Simulation summary

Po2 S1 Se1 Zn4 (I-4) (+2% strain applied along the [110] axis) was studied in DFT (r2SCAN), where its theoretical E_gap equals 0.83 eV.
S6 Se1 Sn4 Te1 (R3m) was studied in DFT (LDA), where its theoretical E_gap equals 0.22 eV.
Al1 In1 Li2 S3 Se1 (P1) was studied in mBJ, where its theoretical E_gap equals 3.80 eV.
Within DFT (r2SCAN), Ga1 Pt3 (Fmmm) is found to have a theoretical E_gap of 0.00 eV.
Within DFT (r2SCAN), Al3 As5 In2 (I-4m2) (fixed Ga2Al3As5 cell) is found to have a theoretical E_gap of 1.42 eV.
Ba1 Cu1 Lu1 Se3 (Cmcm) was studied in WC, where its theoretical E_gap equals 0.92 eV.
YAgS2 (P-421m) was studied in evGW0@r²SCAN, where its theoretical E_gap equals 2.39 eV.
Within WC, Ge1 O4 Si1 (Cmmm) (ε_biax = -2% in the (001) plane) is found to have a theoretical E_gap of 3.45 eV.
F2 La1 Lu1 Se2 (Amm2) was studied in DD-RSH-CAM, where its theoretical E_gap equals 4.16 eV.
Within hybrid DFT (HSE06), C2 Mg1 N4 Zn1 (R-3m) (1/1 SL) is found to have a theoretical E_gap of 4.17 eV.
In experiments on CuGaO2 (delafossite), the optical gap is 3.6 eV (direct absorption edge). 2H delafossite CuGaO2 was studied in hybrid DFT (HSE06), where its theoretical E_gap equals 2.44 eV.
O5 Pb1 Ti2 (Pmmn) (P = 4.5 GPa) was studied in hybrid DFT (HSE06), where its theoretical E_gap equals 3.09 eV.
Within r²SCAN+D3(BJ)-ATM, O3 Sb2 Zr3 (Cmcm) is found to have a theoretical E_gap of 0.00 eV.
C6 Y1 (R-3m) (fixed CaC6 cell) was studied in hybrid DFT (HSE06), where its theoretical E_gap equals 0.00 eV.
Ge1 Nb1 Ti1 (Ima2) was studied in rev-vdW-DF2, where its theoretical E_gap equals 0.00 eV.
Within DD-RSH-CAM, Ge1 In4 O14 Si3 (R-3m) is found to have a theoretical E_gap of 4.94 eV.